Computed values

* c-Si, (Co_i–Zn_Si) defect complex, charge 0, spin 1/2, about Cs symmetry, nucleus: Si with 4 Si at 2.36 to 2.39 Å and 1 Co at 2.81 Å, 2.81 Å from the atom with the most spin, mean of 2 alike: DD-PBE0 on HSE06 geometries (remark: the ground state is unsure; may be spin-contaminated; the isotropic part lacks core polarization) ²⁹Si isotropic hyperfine coupling constant -23.0 MHz, axial spin-dipolar term b of the ²⁹Si A-tensor (A∥ = a_iso + 2b) 2.23 MHz
* 3C-SiC (space group F-43m), Mo on Si's site, 3C polytype, charge +1, spin 1/2, about D2d symmetry, nucleus: Si with 4 C at 1.88 to 1.89 Å, 4.36 Å from the atom with the most spin, mean of 4 alike: r2SCAN on HSE06 geometries (remark: the isotropic part lacks core polarization) ²⁹Si isotropic hyperfine coupling constant -1.43 MHz, axial spin-dipolar term b of the ²⁹Si A-tensor (A∥ = a_iso + 2b) -0.21 MHz
* α-quartz SiO2 (space group P3221, trigonal), (Ga_Si–Ga_Si) defect complex, charge -1, spin 1/2, about C1 symmetry, nucleus: Si with 4 O at 1.59 to 1.62 Å, 3.4 Å from the atom with the most spin: PBEsol on HSE06 geometries (remark: the isotropic part lacks core polarization) ²⁹Si isotropic hyperfine coupling constant 1.74 MHz, axial spin-dipolar term b of the ²⁹Si A-tensor (A∥ = a_iso + 2b) -0.31 MHz
* beta-Si3N4 (space group P63/m, hexagonal), (Ge_Si–B_Si) defect complex, charge 0, spin 1/2, about Cs symmetry, nucleus: Si with 4 N at 1.73 to 1.76 Å, 3.22 Å from the atom with the most spin, mean of 2 alike: r2SCAN on HSE06 geometries (remark: the isotropic part lacks core polarization) ²⁹Si isotropic hyperfine coupling constant 5.22 MHz, axial spin-dipolar term b of the ²⁹Si A-tensor (A∥ = a_iso + 2b) -0.55 MHz
* HfSiO4 (space group I41/amd, tetragonal), (Y_Hf–Si_Hf) defect complex, charge -2, spin 1/2, about C1 symmetry, nucleus: Si with 3 O at 1.70 to 1.75 Å, part of the defect and with the most spin: PBEsol on HSE06 geometries (remark: the isotropic part lacks core polarization) ²⁹Si isotropic hyperfine coupling constant -2336 MHz, axial spin-dipolar term b of the ²⁹Si A-tensor (A∥ = a_iso + 2b) -47.2 MHz
* zincblende Si0.5Ge0.5, Au_Si defect, an ordered alloy, charge +1, spin 1, about C1 symmetry, nucleus: Si with 4 Ge at 2.38 to 2.40 Å, 3.99 Å from the atom with the most spin: PBEsol on HSE06 geometries (remark: the ground state is unsure; the isotropic part lacks core polarization) ²⁹Si isotropic hyperfine coupling constant -4.98 MHz, axial spin-dipolar term b of the ²⁹Si A-tensor (A∥ = a_iso + 2b) -1.97 MHz
* sinoite (Si2N2O), (N_O–N_O) defect complex, charge +1, spin 1/2, about Cs symmetry, nucleus: Si with 1 O at 1.62 Å and 3 N at 1.72 to 1.75 Å, 5.59 Å from the atom with the most spin, mean of 2 alike: PBEsol on HSE06 geometries (remark: the isotropic part lacks core polarization) ²⁹Si isotropic hyperfine coupling constant -2.25 MHz, axial spin-dipolar term b of the ²⁹Si A-tensor (A∥ = a_iso + 2b) -0.22 MHz